DFT results

orthorhombic TiNbTa2Si8 [No. 21], superlattice with a 2 + 2 repeat by PET-OMAD-S (machine-learned potential) → mean atomic volume 14.2 Å³/atom
WS2, 2D form, bilayer, 180° twist, S on top of S by rev-vdW-DF2 → E_vac − E_CBM 3.98 eV
WSSe, 2D form, 180°-twisted bilayer, Se-on-S stacking by HSE06@PBE (remark: doubtful) → ionization potential (IP) 6.01 eV
InGaSeTe, 2D form by rev-vdW-DF2 (remark: doubtful) → ionization potential (IP) 5.04 eV
trigonal Cs2MgCdBr6 [No. 164], superlattice with a 1 + 1 repeat by PBEsol → formation enthalpy -1.62 eV/atom
tetragonal MoO3 [No. 129] by r²SCAN → volumetric mass density 4.204 g/cm^3, mean distance to the closest neighbouring atom 1.794 Å, lattice parameter a 5.250 Å, c 4.126 Å, average bond length from Mo to its 5 closest atoms 1.852 Å; vs experimental value: MoO3 (orthorhombic, Pnma): density = 4.692 g/cm³
Cd2AsBr, 2D form by r²SCAN (remark: doubtful) → E_vac − E_CBM 4.27 eV
wurtzite AlP [P63mc] by r²SCAN → effective mass of electrons 0.32 mₑ